DFT results

| Formula | Space group | Case | Functional | Remark | Result |
|---|---|---|---|---|---|
| 4H-carborundum | - | substitutional Nb on the Si site (Nb_Si), 4H, Si(k) site, q = +1, free-carrier scattering neglected, directionally averaged | HSE06 (partly with r2SCAN force constants) + T-matrix and Boltzmann transport | the same calculation in r2SCAN missed its lab check on dopants that give free carriers; the defect's scattering is probably a little low; from a small supercell, whose images affect the defect strongly | 300 K lattice thermal conductivity at a defect density of 1E17 cm-3 467 W m⁻¹ K⁻¹; phonon thermal conductivity at 300 K and a defect density of 1 × 10¹⁸ cm⁻³ 437 W m⁻¹ K⁻¹; lattice thermal conductivity at 300 K for a defect concentration of 1 × 10¹⁹ cm⁻³ 335 W m⁻¹ K⁻¹; κph (T = 300 K, N_def = 1 × 10²⁰ cm⁻³) 178 W m⁻¹ K⁻¹ |
| IGZO | R3m, rhombohedral | substitutional Si on the In site (Si_In), ordered structure, charge state +1, phonon-carrier scattering neglected, defect concentration 1×10²⁰ cm⁻³, directionally averaged | PBEsol (partly with r2SCAN force constants) + T-matrix and Boltzmann transport | the same calculation in r2SCAN missed its lab check on dopants that give free carriers; the defect's scattering is probably a little low; the real, disordered material conducts heat much less well | κph at 300 K for a 20 nm phonon-boundary scattering length 4.90 W m⁻¹ K⁻¹; κph at 300 K for a 100 nm phonon-boundary scattering length 8.51 W m⁻¹ K⁻¹; κph at 300 K for a 1000 nm phonon-boundary scattering length 14.4 W m⁻¹ K⁻¹ |
| aluminium nitride | - | substitutional H on the N site (H_N), net charge -1 e, 1 unpaired e⁻, H relaxed off-site as in an interstitial-vacancy complex, free-carrier scattering not included, orientation-averaged | HSE06 (partly with r2SCAN force constants) + T-matrix and Boltzmann transport | the same calculation in r2SCAN missed its lab check on dopants that give free carriers; the defect's scattering is probably a little low; leaves out scattering by the defect's spin or reorientation; the change in the bonds probably reaches beyond the atoms calculated; rough, as it's largely extrapolated to long waves; from a small supercell, whose images affect the defect strongly; rough, as a distortion around the defect is nearly unstable | κL at 300 K with 1 × 10²¹ defects/cm³ 30.8 W m⁻¹ K⁻¹ |
| cubic diamond (carbon) | - | substitutional vanadium impurity, -1 charge state with 2 unpaired e⁻, excluding scattering by free carriers | PBEsol (partly with r2SCAN force constants) + T-matrix and Boltzmann transport | the same calculation in r2SCAN missed its lab check on dopants that give free carriers; leaves out scattering by the defect's spin or reorientation; rough, as it's largely extrapolated to long waves; from a small supercell, whose images affect the defect strongly | κL at 300 K with 1 × 10²¹ defects/cm³ 163 W m⁻¹ K⁻¹ |
| bixbyite diindium trioxide | - | H in an interstitial position (H_i), q = +1, no scattering by free electrons or holes | r2SCAN + T-matrix and Boltzmann transport | this method missed its lab check on dopants that give free carriers; the defect's scattering is probably a little low | 300 K lattice thermal conductivity at a defect density of 1E17 cm-3 13.4 W m⁻¹ K⁻¹; phonon thermal conductivity at 300 K and a defect density of 1 × 10¹⁸ cm⁻³ 13.4 W m⁻¹ K⁻¹; lattice thermal conductivity at 300 K for a defect concentration of 1 × 10¹⁹ cm⁻³ 13.4 W m⁻¹ K⁻¹; κph (T = 300 K, N_def = 1 × 10²⁰ cm⁻³) 12.8 W m⁻¹ K⁻¹; κL at 300 K with 1 × 10²¹ defects/cm³ 9.90 W m⁻¹ K⁻¹ |
| gallium mononitride | - | substitutional As on the N site (As_N), neutral defects, 1 × 10²⁰ cm⁻³, directionally averaged | PBEsol (partly with r2SCAN force constants) + T-matrix and Boltzmann transport | the same calculation in r2SCAN missed its lab check | κph at 300 K for a 20 nm phonon-boundary scattering length 16.0 W m⁻¹ K⁻¹; κph at 300 K for a 100 nm phonon-boundary scattering length 35.1 W m⁻¹ K⁻¹; κph at 300 K for a 1000 nm phonon-boundary scattering length 66.9 W m⁻¹ K⁻¹ |
| indium monoarsenide | - | substitutional C on the As site (C_As), q = -1, n_def = 1 × 10²⁰ cm⁻³, no scattering by free carriers | PBEsol (partly with r2SCAN force constants) + T-matrix and Boltzmann transport | the same calculation in r2SCAN missed its lab check on dopants that give free carriers; the defect's scattering is probably a little low; the host's gap nearly or wholly closes in this functional | κ_lat at 300 K with the defect modeled as a pure force-constant perturbation 16.2 W m⁻¹ K⁻¹ |
| sapphire (aluminum(III) oxide) | - | substitutional Rh on the Al site (Rh_Al), neutral defects, 1 × 10²⁰ cm⁻³, directionally averaged | PBEsol (partly with r2SCAN force constants) + T-matrix and Boltzmann transport | the same calculation in r2SCAN missed its lab check | κph at 300 K for a 20 nm phonon-boundary scattering length 11.0 W m⁻¹ K⁻¹; κph at 300 K for a 100 nm phonon-boundary scattering length 17.2 W m⁻¹ K⁻¹; κph at 300 K for a 1000 nm phonon-boundary scattering length 24.6 W m⁻¹ K⁻¹ |
| tetragonal rutile tin(IV) oxide | - | substitutional Ta on the Sn site (Ta_Sn), q = +1, defect density 1×10²⁰ cm⁻³, without phonon-carrier scattering, orientational average | PBEsol (partly with r2SCAN force constants) + T-matrix and Boltzmann transport | the same calculation in r2SCAN missed its lab check on dopants that give free carriers; the defect's scattering is probably a little low | κph at 300 K for a 20 nm phonon-boundary scattering length 9.57 W m⁻¹ K⁻¹; κph at 300 K for a 100 nm phonon-boundary scattering length 16.7 W m⁻¹ K⁻¹; κph at 300 K for a 1000 nm phonon-boundary scattering length 24.6 W m⁻¹ K⁻¹ |
| diamond cubic Si | Fd-3m | H on Si's site, charge +1, H relaxed off the site, like an interstitial beside a vacancy, no free-carrier scattering | PBEsol (partly with r2SCAN force constants) + T-matrix and Boltzmann transport | the same calculation in r2SCAN missed its lab check on dopants that give free carriers; from a small supercell, whose images affect the defect strongly; rough, as an atom is too loosely held to be harmonic; sensitive to a small gap between the defect's levels | 300 K lattice thermal conductivity at a defect density of 1E17 cm-3 127 W m⁻¹ K⁻¹; phonon thermal conductivity at 300 K and a defect density of 1 × 10¹⁸ cm⁻³ 113 W m⁻¹ K⁻¹; lattice thermal conductivity at 300 K for a defect concentration of 1 × 10¹⁹ cm⁻³ 75.8 W m⁻¹ K⁻¹; κph (T = 300 K, N_def = 1 × 10²⁰ cm⁻³) 29.6 W m⁻¹ K⁻¹ |
| β-Ga2O3 | C2/m | B on Ga's site, tetrahedral Ga site, neutral, B relaxed off the site, 1e20 defects/cm³, axes b < c < a | PBEsol (partly with r2SCAN force constants) + T-matrix and Boltzmann transport | the same calculation in r2SCAN missed its lab check | lattice thermal conductivity κ_lat in the [100] direction at 300 K 11.1 W m⁻¹ K⁻¹; lattice contribution to the thermal conductivity along [010] at 300 K 18.0 W m⁻¹ K⁻¹; lattice thermal conductivity κL along c* at 300 K 14.0 W m⁻¹ K⁻¹ |
| cubic boron monophosphide | - | substitutional Zr on the B site (Zr_B), q = +1, Zr relaxed off-site, no electron–phonon scattering | r2SCAN + T-matrix and Boltzmann transport | this method missed its lab check on dopants that give free carriers | 300 K lattice thermal conductivity at a defect density of 1E17 cm-3 465 W m⁻¹ K⁻¹; phonon thermal conductivity at 300 K and a defect density of 1 × 10¹⁸ cm⁻³ 422 W m⁻¹ K⁻¹; lattice thermal conductivity at 300 K for a defect concentration of 1 × 10¹⁹ cm⁻³ 291 W m⁻¹ K⁻¹; κph (T = 300 K, N_def = 1 × 10²⁰ cm⁻³) 121 W m⁻¹ K⁻¹ |
| cubic boron monoarsenide | - | N in an interstitial position (N_i), q = -1, n_def = 1 × 10²⁰ cm⁻³, no scattering by free carriers | PBEsol (partly with r2SCAN force constants) + T-matrix and Boltzmann transport | the same calculation in r2SCAN missed its lab check on dopants that give free carriers; from a small supercell, whose images affect the defect strongly; rough, as an atom is too loosely held to be harmonic; rough, as it relaxed to another structure than r2SCAN's; that move may be an artifact of one k-point; rough, as its distortion may be an artifact of one k-point | κph at 300 K for a 20 nm phonon-boundary scattering length 19.3 W m⁻¹ K⁻¹; κph at 300 K for a 100 nm phonon-boundary scattering length 54.6 W m⁻¹ K⁻¹; κph at 300 K for a 1000 nm phonon-boundary scattering length 114 W m⁻¹ K⁻¹ |
| zinc-blende AlAs | F-43m | interstitial Fe, neutral, 2 unpaired electrons, 1e20 defects/cm³ | PBEsol (partly with r2SCAN force constants) + T-matrix and Boltzmann transport | the same calculation in r2SCAN missed its lab check; leaves out scattering by the defect's spin or reorientation | phonon thermal conductivity at 300 K including only the defect's force-constant perturbation and not its mass 49.6 W m⁻¹ K⁻¹ |
| zinc-blende GaP | F-43m | Ta on Ga's site, neutral, 2 unpaired electrons, 1e20 defects/cm³ | PBEsol (partly with r2SCAN force constants) + T-matrix and Boltzmann transport | the same calculation in r2SCAN missed its lab check; leaves out scattering by the defect's spin or reorientation; from a small supercell, whose images affect the defect strongly | κph at 300 K for a 20 nm phonon-boundary scattering length 5.99 W m⁻¹ K⁻¹; κph at 300 K for a 100 nm phonon-boundary scattering length 11.8 W m⁻¹ K⁻¹; κph at 300 K for a 1000 nm phonon-boundary scattering length 20.5 W m⁻¹ K⁻¹ |
| gallium monoarsenide | - | N in an interstitial position (N_i), q = -1, n_def = 1 × 10²⁰ cm⁻³, no scattering by free carriers | r2SCAN + T-matrix and Boltzmann transport | this method missed its lab check on dopants that give free carriers; the defect's scattering is probably a little low; rough, as an atom is too loosely held to be harmonic | κph at 300 K for a 20 nm phonon-boundary scattering length 5.27 W m⁻¹ K⁻¹; κph at 300 K for a 100 nm phonon-boundary scattering length 9.32 W m⁻¹ K⁻¹; κph at 300 K for a 1000 nm phonon-boundary scattering length 13.4 W m⁻¹ K⁻¹ |
| cubic ZnSe | - | B on Zn's site, charge +1, no free-carrier scattering, 1e20 defects/cm³ | HSE06 (partly with r2SCAN force constants) + T-matrix and Boltzmann transport | the same calculation in r2SCAN missed its lab check on dopants that give free carriers | κL (300 K, defect mass perturbation only) 15.7 W m⁻¹ K⁻¹ |
| indium monophosphide | - | substitutional Fe on the In site (Fe_In), neutral defect with 5 unpaired electrons, concentration 1 × 10²⁰ cm⁻³ | HSE06 (partly with r2SCAN force constants) + T-matrix and Boltzmann transport | the same calculation in r2SCAN missed its lab check; leaves out scattering by the defect's spin or reorientation | κL (300 K, defect mass perturbation only) 46.2 W m⁻¹ K⁻¹; κ_lat at 300 K with the defect modeled as a pure force-constant perturbation 55.0 W m⁻¹ K⁻¹ |
| monoclinic HfO2 | P21/c | C on O's site, threefold O site, charge -2, no free-carrier scattering, 1e20 defects/cm³, averaged over directions | r2SCAN + T-matrix and Boltzmann transport | this method missed its lab check on dopants that give free carriers; the defect's scattering is probably a little low; the host's anharmonic force constants fit less well than usual | κph at 300 K for a 20 nm phonon-boundary scattering length 4.82 W m⁻¹ K⁻¹; κph at 300 K for a 100 nm phonon-boundary scattering length 7.20 W m⁻¹ K⁻¹; κph at 300 K for a 1000 nm phonon-boundary scattering length 9.88 W m⁻¹ K⁻¹ |